Compound; System; Theory; Remark; a_iso(¹⁷O) [MHz]; Axial component of the ¹⁷O hyperfine tensor, (A∥ − A_iso)/2 [MHz]; Oxygen-17 quadrupole coupling constant (QCC) [MHz]; Site spin magnetisation (Voronoi-cell integration) [electrons]
theta-alumina; Al vacancy, charge 0, spin 3/2, on the Al site with 4 O at a mean 1.77 Å, about C2 symmetry, nucleus: O with 3 Al at 1.80 to 1.93 Å, 3.06 Å from the atom with the most spin, mean of 2 alike; DD-PBE0 on HSE06 geometries; the ground state is unsure; -19.2; -27.3; -7.06; 0.495